Calculated properties

formula & symmetry & theory & result \\
\hline
Na2CuP & Cmcm & r2SCAN+rVV10 & lowest optical vibration at Γ 109 cm⁻¹; highest vibration at Γ, with the longitudinal shift 400 cm⁻¹ \\
CoCu₂SiO₅ & C2/m & r2SCAN+U & lowest optical vibration at Γ 111 cm⁻¹ \\
CoSr₂Ge₂O₇ & P4̄2₁m & r2SCAN+U & lowest optical vibration at Γ 61 cm⁻¹ \\
Tl2HgSnS4 & I-42m & r2SCAN+rVV10 & lowest optical vibration at Γ 20 cm⁻¹; highest vibration at Γ, with the longitudinal shift 366 cm⁻¹; largest principal static permittivity 43.5 \\
intermetallic PaSc₃Ru₃ & R3m & r²SCAN & lowest optical vibration at Γ 73 cm⁻¹; highest vibration at Γ, without the longitudinal shift 242 cm⁻¹ \\
LiCoPO4 & Cc & r2SCAN+U & lowest optical vibration at Γ 88 cm⁻¹ \\
TiCrSbO₆ & P4̄2₁m & r2SCAN+U & lowest optical vibration at Γ 116 cm⁻¹ \\
ZnCuAgSiTe₄ & I4̄ & r2SCAN+rVV10 & lowest optical vibration at Γ 41 cm⁻¹; highest vibration at Γ, with the longitudinal shift 351 cm⁻¹; polar coupling factor 1/ε∞ − 1/ε0 0.0143 \\